First-principles data

C12H16Cl2AuN4O2 in P-1, No. 2, under biaxial strain of +1.6% in the (001) plane, other dimensions fixed by HSE06+D3(BJ) → calculated band gap 0.0 eV
Pb3SeTe2 in P-3m1 by rSCAN → calculated band gap 0.9 eV
RuCoNi2Si8 in R-3m, No. 166, under 6 GPa pressure by BEEF-vdW → calculated band gap 0.0 eV
InCr4NiSe8 in F-43m, No. 216, +1.5% uniaxial strain parallel to [001] by HSE06 hybrid DFT (remark: doubtful: the run may have ended in a false, metastable or unconverged electronic or spin state) → calculated band gap 0.0 eV
HfSiO4 in F-43m by HSE06 hybrid DFT → calculated band gap 6.3 eV [lab value: HfSiO4 (amorphous): band gap = 6.0 eV]
Zr2NiSi in Amm2, No. 38 by PBEsol+DMFT → calculated band gap 0.0 eV
HfZr4C4O in I4/mmm, No. 139 by N12 → calculated band gap 0.0 eV
ordered Cs3Ta0.5Nb0.5Se4 in P-43m, No. 215, using the Cs6TaNbPo8 cell parameters by DFT (PBEsol) → calculated band gap 2.1 eV
HfPtS3Te in P3m1, +4.5% uniaxial strain along [0001], other dimensions held by HSE12s → calculated band gap 0.9 eV
chalcopyrite CuGaSe2, +0.8% biaxial strain parallel to (110) by HSE06 hybrid DFT → calculated band gap 1.4 eV [lab value: unstrained CuGaSe2 (chalcopyrite, I-42d): band gap = 1.67 eV (direct)]
LuCu6O8 in Fm-3m by SCAN → calculated band gap 0.0 eV
Zr2AuGa3 in R-3m, +1.2% biaxial strain in the (11-20) plane by HSE06 hybrid DFT → calculated band gap 0.0 eV
ordered In2S0.5Se1.5Te in R3m, No. 160 by TASK → calculated band gap 0.0 eV
Sr3Zn2Sn2 in Immm, No. 71, +3% biaxial strain parallel to (001) by DFT (PBEsol) → calculated band gap 0.0 eV
MgTe in F-43m, No. 216 by revPBE0 → calculated band gap 4.0 eV [lab value: band gap = 3.4 eV (zincblende, direct, low temperature)]
ordered CaAl1.5Ga2.5 in C222, No. 21 by HSE12+SOC → calculated band gap 0.0 eV
HgZn3S2Se2 in R3m, -1% biaxial strain in the (0001) plane by mBJ → calculated band gap 1.3 eV
CaNiBr6 in R-3, No. 148 by SCAN+rVV10 → calculated band gap 0.5 eV
Cs2KIrO6 in Fm-3m, No. 225 by HSE06 hybrid DFT → calculated band gap 1.5 eV
HfSTe in F-43m, No. 216 by PBEsol0 → calculated band gap 0.8 eV
Ir2Pt3Ni2 in R3m, No. 160 by PBEsol+DMFT → calculated band gap 0.0 eV
Ti2Ir2CoCuAl2 in P-4m2, No. 115, parallel spin alignment by HSE06 hybrid DFT → calculated band gap 0.0 eV
ordered Ti2In0.5Ga0.5C in R-3m, No. 166, using the Hf4InGaC2 cell parameters by HSE06 hybrid DFT → calculated band gap 0.0 eV
GdPdSn2 in P4/nmm, No. 129 by WC → calculated band gap 0.0 eV
Fe6PtNi in Fm-3m, No. 225, +1.5% biaxial strain parallel to (110) by PBEsol+DMFT → calculated band gap 0.0 eV
CoRhBr6 in R-3, No. 148 by LDA+U → calculated band gap 0.0 eV
Ti2VS3Se3 in Cm, No. 8, using the Mo2VS3Se3 cell parameters by rev-vdW-DF2 → calculated band gap 0.0 eV
PdO2F in C222_1, No. 20, -3% biaxial strain parallel to (010) by HSE06 hybrid DFT → calculated band gap 0.0 eV
Ba6CdAu in I4/mmm by HSE06 hybrid DFT → calculated band gap 0.0 eV
InGa6N7 in R3m, No. 160 by PBEsol+D3 → calculated band gap 0.8 eV
SiC in P3m1 by B1WC → calculated band gap 2.7 eV [lab value: SiC (6H, P63mc): band gap = 2.86 eV (298 K, indirect)]
C14H24Ge2 in C2/m, No. 12 by HSE06+D3 → calculated band gap 5.7 eV